Computed values

When aqueous [Ru(NH3)5(OH)]⁺ (octahedral, singlet) is calculated with B3LYP-D4/C-PCM with 12 explicit outer waters, the mean Ru–N(ammine) distance is 2.151 Å, the ⟨r(Ru–O$_{OH}$)⟩ is 2.191 Å, the number of hydrogen bonds accepted from the solute by outer-shell water molecules is 6 and the no. of H-bonds accepted from outer H₂O is 2. We ran B3LYP-D4/C-PCM with 12 explicit outer waters on Ru(NH$_{3}$)$_{2}$(OH)(H$_{2}$O)$_{3}$⁺ (aq) (octahedral coordination, spin singlet) and found that its mean Ru–N(ammine) distance is 2.111 Å, its ⟨r(Ru–O$_{OH}$)⟩ is 2.130 Å, its d$_{avg}$(Ru–OH₂) is 2.211 Å, its number of hydrogen bonds accepted from the solute by outer-shell water molecules is 10 and its no. of H-bonds accepted from outer H₂O is 5.